{"compound": "Zn₅Hg₂CdSe₈", "space_group": "Pm", "method": "LDA", "mean distance between the selenium site and the 4 closest atoms [Å]": 2.498}
{"compound": "Zn₂CdMgSe₄", "space_group": "Pm", "method": "PBEsol", "mean distance between the selenium site and the 4 closest atoms [Å]": 2.526}
{"compound": "ZnMnSe₂", "space_group": "Cm", "method": "PBEsol", "mean distance between the selenium site and the 4 closest atoms [Å]": 2.458}
{"compound": "Pt₃PdSe₃Te", "space_group": "Pm", "method": "PBEsol", "mean distance between the selenium site and the 4 closest atoms [Å]": 2.447}
{"compound": "Zn₅MgSe₆", "space_group": "Cm", "method": "PBE", "mean distance between the selenium site and the 4 closest atoms [Å]": 2.505}
{"compound": "Ag₇InSe₄", "space_group": "C2/m", "method": "PBEsol", "mean distance between the selenium site and the 4 closest atoms [Å]": 2.610}
{"compound": "Zn₃CdSe₄", "space_group": "Pm", "method": "PBEsol", "mean distance between the selenium site and the 4 closest atoms [Å]": 2.490}